First-principles data

## TaTi2Ni6Al3 (space group Immm)
optB86b-vdW results
remark: doubtful: it includes the strain energy of another functional's geometry
energy of mixing from TiNi2Al and TaNi2Al in the Fm-3m structure: 0.802 meV/atom